crystal, space group, functional, elastic stiffness C44 [GPa], elastic stiffness C55 [GPa], elastic stiffness C66 [GPa], elastic stiffness C15 [GPa], elastic stiffness C25 [GPa], elastic stiffness C35 [GPa]
RuSr2BaO6, "P2_1/c, #14", DFT-r2SCAN, 36.1, 40.9, 29.9, -1.5, -16.5, 17.0